Computed values

Calculations on BaSrMnO4 (I4mm) with r2SCAN+U yield an electron density of states mass of 1.5 m_e, an effective density of conduction states at 300 K of 4.6e+19 per cm³, a distance to the next conduction band of its spin of 1.21 eV, a hole mass of 1.7 m_e, a hole density of states mass of 4.7 m_e and an effective density of valence states at 300 K of 2.6e+20 per cm³.
With r²SCAN, we obtain for rhombohedral Ag1 Cl6 In1 Li2 (#146) an electron density of states mass of 0.55 m_e, an effective density of conduction states at 300 K of 1e+19 per cm³, a distance to the next conduction band of 2.68 eV, a hole mass of 6.2 m_e, a hole density of states mass of 6.9 m_e and an effective density of valence states at 300 K of 4.6e+20 per cm³.
Calculations on monoclinic La3 O7 W1 (#11) with r2SCAN+U yield an electron density of states mass of 3.2 m_e, an effective density of conduction states at 300 K of 1.4e+20 per cm³, a distance to the next conduction band of its spin of 0.24 eV, a hole mass of 3.7 m_e, a hole density of states mass of 6.2 m_e and an effective density of valence states at 300 K of 3.9e+20 per cm³.
Calculations on tetragonal ordered Cs0.5Li0.5Cl (#129) with r2SCAN+rVV10 yield an electron density of states mass of 0.44 m_e, an effective density of conduction states at 300 K of 7.3e+18 per cm³, a distance to the next conduction band of 0.06 eV, a hole mass of 1.2 m_e, a hole density of states mass of 5.8 m_e and an effective density of valence states at 300 K of 3.5e+20 per cm³.
Calculations on Rb2KLiTe2 (Ibam) with r2SCAN+rVV10 yield an electron density of states mass of 0.27 m_e, an effective density of conduction states at 300 K of 3.6e+18 per cm³, a distance to the next conduction band of 0.91 eV, a hole mass of 3.1 m_e, a hole density of states mass of 6.4 m_e and an effective density of valence states at 300 K of 4e+20 per cm³.
Calculations on orthorhombic Mg2 O8 Os1 Pa1 (#65) with r²SCAN yield an electron density of states mass of 3.7 m_e, an effective density of conduction states at 300 K of 1.8e+20 per cm³, a distance to the next conduction band of its spin of 0.24 eV, a hole mass of 1.9 m_e, a hole density of states mass of 4.4 m_e and an effective density of valence states at 300 K of 2.3e+20 per cm³.
Calculations on orthorhombic Cu1 La2 S5 Sb1 (#36) with r²SCAN yield an electron density of states mass of 1.2 m_e, an effective density of conduction states at 300 K of 3.4e+19 per cm³, a distance to the next conduction band of 0.32 eV, a hole mass of 1.1 m_e, a hole density of states mass of 2.2 m_e and an effective density of valence states at 300 K of 8.2e+19 per cm³.
Calculations on cubic Br15 Co1 Hf6 (#229) with r2SCAN+rVV10 yield an electron density of states mass of 2.9 m_e, an effective density of conduction states at 300 K of 1.2e+20 per cm³, a distance to the next conduction band of 0.00 eV, a hole mass of 0.98 m_e, a hole density of states mass of 1.9 m_e and an effective density of valence states at 300 K of 6.5e+19 per cm³.
With r2SCAN+rVV10, we obtain for monoclinic Cs2 Na2 P2 Se6 (#12) an electron density of states mass of 0.66 m_e, an effective density of conduction states at 300 K of 1.4e+19 per cm³, a distance to the next conduction band of 0.40 eV, a hole mass of 1.1 m_e, a hole density of states mass of 1.7 m_e and an effective density of valence states at 300 K of 5.7e+19 per cm³.
With r²SCAN, we obtain for rhombohedral In3 Na3 O8 Rh1 (#166) an electron density of states mass of 3.4 m_e, an effective density of conduction states at 300 K of 1.6e+20 per cm³, a distance to the next conduction band of its spin of 2.05 eV, a distance to the conduction bottom of the other spin of 1.98 eV, a hole mass of 8.3 m_e and a hole density of states mass of 13 m_e.
With r²SCAN, we obtain for Pb6CdTeO10 (C2221) an electron density of states mass of 0.40 m_e, an effective density of conduction states at 300 K of 6.5e+18 per cm³, a distance to the next conduction band of 0.46 eV, a hole mass of 4.1 m_e, a hole density of states mass of 4.6 m_e and an effective density of valence states at 300 K of 2.5e+20 per cm³.
With r2SCAN+rVV10, we obtain for trigonal Ac1 K1 Li2 Sb2 (#164) an electron density of states mass of 1.9 m_e, an effective density of conduction states at 300 K of 6.5e+19 per cm³, a distance to the next conduction band of 1.41 eV, a hole mass of 0.49 m_e, a hole density of states mass of 0.97 m_e and an effective density of valence states at 300 K of 2.4e+19 per cm³.